Calculations on an O atom (bonded to 1 Ga and 2 Zn; 3.22 Å from the defect) at interstitial H (charge +1; as a hydroxyl; nearest metals Zn at 2.3 Å, Zn at 2.4 Å, Zn at 2.4 Å, Ga at 2.6 Å and Zn at 3.1 Å) in amorphous GaZnO_x (Ga/Zn = 1/5) with r2SCAN (remark: not checked against measurements; a learned potential made the glass; includes a lasting rearrangement of the glass; without the cell's charged background, about 0.2 eV higher per unit of positive charge; with the core hole its sign may differ) yield an O 1s binding energy shift in the initial-state approximation, relative to the O mean in the pristine film of -0.24 eV and a defect-induced initial-state shift in the O 1s binding energy of the same atom of 0.29 eV.